clean Ag(111) single-crystal surface, ordered monolayer of the phosphonic acid C6H2F5O3P (R-PO(OH)2 → RPO3H* + ½ H2, R = pentafluorophenyl)
functional: rev-vdW-DF2
remark: not checked against measurements; a small difference, which magnifies errors
reaction energy per added molecule (on going from 2.78 to 3.47 per nm², negative if favourable): -1.9 eV
reaction energy per added molecule (on going from 3.47 to 3.97 per nm², negative if favourable): -1.6 eV

bare tetragonal SrTiO3(001), TiO2-ended, ordered monolayer of the sulfonic acid C4H10O3S (R-SO3H → RSO3* + H*, R = butyl, H* on a surface anion)
functional: rev-vdW-DF2
remark: not checked against measurements; a small difference, which magnifies errors
reaction energy per added molecule (on going from 2.20 to 3.30 per nm², negative if favourable): -3.1 eV
reaction energy per added molecule (on going from 3.30 to 4.95 per nm², negative if favourable): -0.8 eV

clean Cu(110) single-crystal surface, ordered monolayer of the thiol C10H5F17S (R-SH → RS* + ½ H2, R = 1H,1H,2H,2H-perfluorodecyl)
functional: optB88-vdW on rev-vdW-DF2 geometries
remark: not checked against measurements; without the metal adatoms that real thiolates bind; a thicker slab binds a little more weakly; a small difference, which magnifies errors
reaction energy per added molecule (on going from 2.79 to 3.19 per nm², negative if favourable): -2.5 eV
reaction energy per added molecule (on going from 3.19 to 3.72 per nm², negative if favourable): -2.5 eV

bare rutile SnO2(110), ordered monolayer of the carboxylic acid C12H22O2 (R-COOH → RCOO* + H*, R = undec-10-enyl, H* on a surface anion)
functional: BEEF-vdW on rev-vdW-DF2 geometries
remark: not checked against measurements; sensitive to the slab's thickness; a small difference, which magnifies errors
reaction energy per added molecule (on going from 2.33 to 3.11 per nm², negative if favourable): -2.3 eV

clean Ta(110) single-crystal surface, ordered monolayer of the amine C12H27N (R-NH2 → RNH2*, R = dodecyl)
functional: rev-vdW-DF2
remark: not checked against measurements; a small difference, which magnifies errors
reaction energy per added molecule (on going from 3.72 to 4.35 per nm², negative if favourable): -1.4 eV
reaction energy per added molecule (on going from 4.35 to 5.21 per nm², negative if favourable): -1.6 eV

clean Ti(0001) single-crystal surface, ordered monolayer of the phosphonic acid C4H11O3P (R-PO(OH)2 → RPO3H* + ½ H2, R = butyl)
functional: r2SCAN+rVV10 on rev-vdW-DF2 geometries
remark: not checked against measurements; r2SCAN+rVV10's magnetism here may be an artefact; a small difference, which magnifies errors; at one density or more, without spin, though the layer may be magnetic
reaction energy per added molecule (on going from 3.85 to 4.49 per nm², negative if favourable): -4.7 eV

unfunctionalized GaN(10-10), ordered monolayer of the carboxylic acid C12H24O2 (R-COOH → RCOO* + H*, R = undecyl, H* on a surface anion)
functional: rev-vdW-DF2
remark: not checked against measurements; a small difference, which magnifies errors
reaction energy per added molecule (on going from 2.43 to 3.04 per nm², negative if favourable): -4.4 eV
reaction energy per added molecule (on going from 3.04 to 4.06 per nm², negative if favourable): -2.9 eV

unfunctionalized RuAl(110), ordered monolayer of the alkyne C6H10 (R-C≡CH → RCC* + ½ H2, R = butyl)
functional: rev-vdW-DF2
remark: not checked against measurements; r2SCAN+rVV10's magnetism here may be an artefact; a small difference, which magnifies errors
reaction energy per added molecule (on going from 3.19 to 3.99 per nm², negative if favourable): -3.0 eV
reaction energy per added molecule (on going from 3.99 to 5.32 per nm², negative if favourable): -1.8 eV

unfunctionalized AlN(10-10), ordered monolayer of the phosphonic acid C12H11O3P (R-PO(OH)2 → RPO3H* + H*, R = biphenyl-4-yl, H* on a surface anion)
functional: BEEF-vdW on rev-vdW-DF2 geometries
remark: not checked against measurements; a small difference, which magnifies errors; at one density or more, protons moved, so the layer isn't quite the equation's product; at one density or more, the molecules pull a cation off the surface, and may etch it
reaction energy per added molecule (on going from 3.24 to 4.32 per nm², negative if favourable): -2.2 eV

unfunctionalized NiAl(110), ordered monolayer of the phosphonic acid C11H26NO3P (R-PO(OH)2 → RPO3H* + ½ H2, R = 11-aminoundecyl)
functional: BEEF-vdW on rev-vdW-DF2 geometries
remark: not checked against measurements; a small difference, which magnifies errors
reaction energy per added molecule (on going from 3.46 to 4.33 per nm², negative if favourable): -3.1 eV

bare θ-TaN(0001), ending in Ta, ordered monolayer of the phosphonic acid C18H39O3P (R-PO(OH)2 → RPO3H* + ½ H2, R = octadecyl)
functional: r2SCAN+rVV10 on rev-vdW-DF2 geometries
remark: not checked against measurements; the uncoated surface has a lower, rebuilt form; a small difference, which magnifies errors; at one density or more, a head's P has sunk onto the metal, so it's no plain phosphonate; at one density or more, a packing that reacted further is lower, so the layer may not last; at one density or more, a proton has passed between the heads, so the equation gives their average form
reaction energy per added molecule (on going from 3.36 to 3.84 per nm², negative if favourable): -7.5 eV
reaction energy per added molecule (on going from 3.84 to 4.48 per nm², negative if favourable): -4.1 eV